Calculated properties

With r²SCAN, we obtain for NaPt2S3 in R-3m a density of 6.856 g/cm³, a mean distance to the nearest neighbour of 2.456 Å, a lattice constant a of 7.069 Å, a lattice constant c of 17.10 Å and a mean distance from the Na site to its 6 nearest neighbours of 3.060 Å. Calculations on PtGe3SSe3 in R3m, No. 160 with GGA-PBE yield a density of 6.862 g/cm³, a mean distance to the nearest neighbour of 2.709 Å, a lattice constant a of 3.911 Å, a lattice constant c of 37.38 Å and a mean distance from the Pt site to its 6 nearest neighbours of 2.635 Å. Calculations on HfSn2O6 in I4/mmm, No. 139 with GGA-PBEsol yield a density of 8.701 g/cm³, a mean distance to the nearest neighbour of 2.192 Å, a lattice constant a of 3.585 Å, a lattice constant c of 15.21 Å and a mean distance from the Sn site to its 8 nearest neighbours of 2.199 Å. Calculations on ZrSnS2Se2 in P-3m1, No. 164 with PBE+D3(BJ) yield a density of 5.050 g/cm³, a mean distance to the nearest neighbour of 2.635 Å, a lattice constant a of 3.724 Å, a lattice constant c of 11.83 Å and a mean distance from the Sn site to its 6 nearest neighbours of 2.695 Å. With GGA-PBE, we obtain for PbSrTi2O6 in I-42m, No. 121 a density of 6.550 g/cm³, a mean distance to the nearest neighbour of 2.122 Å, a lattice constant a of 5.581 Å, a lattice constant c of 7.920 Å and a mean distance from the Ti site to its 6 nearest neighbours of 1.979 Å. Calculations on RbMgF3 in Pm-3m, No. 221 with DFT-LDA yield a density of 4.381 g/cm³, a mean distance to the nearest neighbour of 2.157 Å, a lattice constant a of 3.983 Å and a mean distance from the Mg site to its 6 nearest neighbours of 1.992 Å. Calculations on GeSb2S4 in I-4m2, No. 119 with GGA-PBE yield a density of 4.502 g/cm³, a mean distance to the nearest neighbour of 2.715 Å, a lattice constant a of 5.490 Å, a lattice constant c of 10.88 Å and a mean distance from the S site to its first shell of neighbours of 2.736 Å. Calculations on WPI in P-6m2, No. 187 with rev-vdW-DF2 yield a density of 9.294 g/cm³, a mean distance to the nearest neighbour of 2.631 Å, a lattice constant a of 3.375 Å, a lattice constant c of 12.38 Å and a mean distance from the W site to its 6 nearest neighbours of 2.631 Å. When Sc2O3 (Ia-3) is measured, the density is 3.86 g/cm³ (calculated theoretical (pore-free) density) and a = 9.845 Å (cubic). With GGA-PBEsol, we obtain for C-type Sc2O3 a density of 3.885 g/cm³, a mean distance to the nearest neighbour of 2.083 Å, a lattice constant a of 9.807 Å and a mean distance from the Sc site to its 6 nearest neighbours of 2.113 Å. Calculations on TiTaSiGe in Pmmm, No. 47 with GGA-PBEsol yield a density of 8.818 g/cm³, a mean distance to the nearest neighbour of 2.579 Å, a lattice constant a of 3.571 Å, a lattice constant b of 4.606 Å, a lattice constant c of 7.544 Å and a mean distance from the Ta site to its 12 nearest neighbours of 2.853 Å. Calculations on WNbSi2 in Pmc2_1, No. 26 with GGA-PBE yield a density of 9.226 g/cm³, a mean distance to the nearest neighbour of 2.525 Å, a lattice constant a of 4.131 Å, a lattice constant b of 4.840 Å, a lattice constant c of 5.993 Å and a mean distance from the Nb site to its 7 nearest neighbours of 2.621 Å. Calculations on NiV2 in Fm-3m, No. 225 with GGA-PBEsol yield a density of 6.363 g/cm³, a mean distance to the nearest neighbour of 2.387 Å, a lattice constant a of 5.514 Å and a mean distance from the V site to its 4 nearest neighbours of 2.387 Å. With GGA-PBEsol, we obtain for V6GaSn in Pm-3 (spins alternating (111) planes) a density of 7.348 g/cm³ and a mean distance to the nearest neighbour of 2.386 Å. With GGA-PBEsol, we obtain for RbOs2O6 β-pyrochlore (uniaxially strained by -1.5% along [001]) a density of 7.191 g/cm³, a mean distance to the nearest neighbour of 2.040 Å, a shortest distance from Os to its first shell of neighbours of 1.906 Å, a longest distance from Os to its first shell of neighbours of 1.917 Å and a mean transverse strain of 0.443 %. Experiment gives HfB2 (P6/mmm) a density of 11.2 g/cm³ (hexagonal, theoretical density) and a = 3.141 Å (hexagonal). Calculations on AlB2-type HfB2 in P6/mmm, No. 191 with r²SCAN yield a density of 11.23 g/cm³, a mean distance to the nearest neighbour of 2.043 Å, a lattice constant a of 3.133 Å, a lattice constant c of 3.478 Å and a mean distance from the Hf site to its 12 nearest neighbours of 2.509 Å. With GGA-PBEsol, we obtain for MgZn2O3 in Imm2 a density of 4.744 g/cm³, a mean distance to the nearest neighbour of 1.969 Å, a lattice constant a of 3.239 Å, a lattice constant b of 9.676 Å, a lattice constant c of 4.536 Å and a shortest distance from Zn to another atom of 1.975 Å. Calculations on InGa2Sb3As2P4 in P1 with GGA-PBEsol yield a density of 5.222 g/cm³, a mean distance to the nearest neighbour of 2.489 Å, a lattice constant a of 6.399 Å, a lattice constant b of 7.440 Å, a lattice constant c of 7.470 Å and a mean distance from the Sb site to its 4 nearest neighbours of 2.653 Å. With GGA-PBE, we obtain for Ca2TiSiO6 in P4/mmm (P4/mmm order with 67% unlike pairs) a density of 3.977 g/cm³ and a mean distance to the nearest neighbour of 1.982 Å. Calculations on Cr4O5 in Cmcm, No. 63 with GGA-PBE yield a density of 5.313 g/cm³, a mean distance to the nearest neighbour of 2.025 Å, a lattice constant a of 2.937 Å, a lattice constant b of 9.806 Å, a lattice constant c of 12.50 Å and a mean distance from the Cr site to its first shell of neighbours of 2.101 Å. With GGA-PBEsol, we obtain for MgCd2ZnTe4 in P3m1, No. 156 a density of 5.310 g/cm³, a mean distance to the nearest neighbour of 2.731 Å, a lattice constant a of 4.488 Å, a lattice constant c of 14.79 Å and a mean distance from the Te site to its 4 nearest neighbours of 2.758 Å. With GGA-PBEsol, we obtain for InAsOF5 in C2/m, No. 12 a density of 4.216 g/cm³, a mean distance to the nearest neighbour of 1.865 Å, a lattice constant a of 9.049 Å, a lattice constant b of 6.938 Å, a lattice constant c of 8.267 Å and a β of the conventional cell of 114.1 °. In the lab, Sb2Te3 (R-3m) shows a density of 6.44 g/cm³ (298 K). Calculations on Sb2Te3 in Pnma, No. 62 with PBE+D3(BJ) yield a density of 6.572 g/cm³, a mean distance to the nearest neighbour of 2.911 Å, a lattice constant a of 12.49 Å, a lattice constant b of 4.218 Å, a lattice constant c of 12.02 Å and a mean distance from the Te site to its first shell of neighbours of 2.944 Å. With GGA-PBEsol, we obtain for TiSi3Ge4 in P-43m, No. 215 a density of 3.913 g/cm³, a mean distance to the nearest neighbour of 2.433 Å, a lattice constant a of 5.639 Å and a mean distance from the Ti site to its 4 nearest neighbours of 2.499 Å. With GGA-PBEsol, we obtain for PdNiIn2Sn4 in P-3m1 a density of 7.976 g/cm³, a mean distance to the nearest neighbour of 2.688 Å, a lattice constant a of 4.414 Å, a lattice constant c of 10.73 Å and a mean distance from the In site to its 8 nearest neighbours of 2.969 Å. Calculations on Ti4FeIr2Ni in R-3m, No. 166 with GGA-PBEsol yield a density of 10.39 g/cm³, a mean distance to the nearest neighbour of 2.603 Å, a lattice constant a of 4.274 Å, a lattice constant c of 20.92 Å and a mean distance from the Ni site to its 8 nearest neighbours of 2.626 Å. Calculations on PtNiSi2 in Pmc2_1, No. 26 with GGA-PBE yield a density of 9.350 g/cm³, a mean distance to the nearest neighbour of 2.338 Å, a lattice constant a of 3.477 Å, a lattice constant b of 5.855 Å, a lattice constant c of 5.407 Å and a mean distance from the Pt site to its 10 nearest neighbours of 2.645 Å. When unstrained AlSb (cubic, F-43m) is measured, the density is 4.26 g/cm³ (298 K). Calculations on zinc blende AlSb (biaxially strained by +3% in the (001) plane) with r²SCAN yield a density of 4.058 g/cm³, a mean distance to the nearest neighbour of 2.706 Å, a shortest distance from Sb to its first shell of neighbours of 2.706 Å, a longest distance from Sb to its first shell of neighbours of 2.706 Å and a strain normal to the (001) plane of -2.913 %. In the lab, HScO2 (orthorhombic, Cmcm) shows a density of 3020 kg/m³. Calculations on HScO2 in Pa-3 with GGA-PBEsol yield a density of 3.706 g/cm³, a mean distance to the nearest neighbour of 1.444 Å, a lattice constant a of 5.189 Å and a mean distance from the Sc site to its 6 nearest neighbours of 2.138 Å. In the lab, AlAs (zincblende, F-43m) shows a density of 3.76 g/cm³ (calculated from lattice parameter). Calculations on wurtzite AlAs in P6_3mc, No. 186 with GGA-PBEsol yield a density of 3.691 g/cm³, a mean distance to the nearest neighbour of 2.458 Å, a lattice constant a of 4.009 Å, a lattice constant c of 6.589 Å and a mean distance from the As site to its 4 nearest neighbours of 2.460 Å. In the lab, LiCl (cubic, Fm-3m) shows a density of 2.07 g/cm³ (298 K). Calculations on LiCl in I4/mmm, No. 139 with rev-vdW-DF2 yield a density of 1.749 g/cm³ and a lattice constant a of 3.503 Å. Calculations on SnSiO4 in P2_1/c, No. 14 with GGA-PBE yield a density of 5.757 g/cm³, a mean distance to the nearest neighbour of 1.831 Å, a lattice constant a of 5.331 Å, a lattice constant b of 4.600 Å, a lattice constant c of 5.348 Å and a β of the conventional cell of 112.0 °. Experimentally, BiSe (hexagonal, P-3m1) has a density of 8.4 g/cm³. With GGA-PBEsol, we obtain for BiSe in P6_3/mmc, No. 194 a density of 8.969 g/cm³, a mean distance to the nearest neighbour of 3.044 Å, a lattice constant a of 3.842 Å, a lattice constant c of 8.341 Å and a mean distance from the Bi site to its 6 nearest neighbours of 3.044 Å.